crystal & symmetry & theory & result \\
\hline
AlTi4N3 & P63/mmc & DFT (r2SCAN) & magnetic moment 0.00 μ_B/atom \\
CaCu4In & F-43m & DFT (r2SCAN) & current spin polarisation (positive for majority spin) 0.00 %; minimum directional plasma frequency 5.12 eV; free-carrier plasma frequency along the direction where it is highest 5.12 eV; resistivity–MFP product 11.8 10⁻¹⁶ Ω m²; (ρλ)_min (best transport axis) 11.8 10⁻¹⁶ Ω m²; ρλ figure of merit along the least favorable axis 11.8 10⁻¹⁶ Ω m² \\